Simulation summary

With transition-state theory on rev-vdW-DF2//r2SCAN+rVV10 (no better than guessing on published processes), we obtain for the initial uptake of bis(tert-butylimido)bis(dimethylamido)molybdenum with no inhibitor on pristine Mo(110) compared to a-SiO2 with a surface OH density of 4.1 per nm² (precursor at 10 Pa) (remark: this method missed its lab check on sticking probabilities; first steps on ideal surfaces, not a film's selectivity; one patch of a glass that a learned potential made; the slab has a lower form; this approach missed its lab check on selectivity; uptake on Mo(110) may be too high; uptake on SiO2 may be too high) a log10 of the uptake rate on Mo(110) over that on SiO2 (150 °C) of 0.0, a log10 of the uptake rate on Mo(110) over that on SiO2 (250 °C) of 0.0 and a log10 of the uptake rate on Mo(110) over that on SiO2 (350 °C) of 0.0.